formula & system & functional & remark & highest local vibrational mode frequency of the defect (harmonic, frozen host) [cm^-1] & net Bader charge of that fluorine atom [e] \\
\hline
low-density amorphous InGaZnO$_{4}$ (5.24 g/cm³) with one O atom replaced by F & charge -1, as a fluoride ion, with two electrons trapped near it, with F bonded to Ga at 1.88 Å, Zn at 2.04 Å & r2SCAN & a learned potential made the glass; in a larger cell the conduction band may take its electrons & 426 & -0.79 \\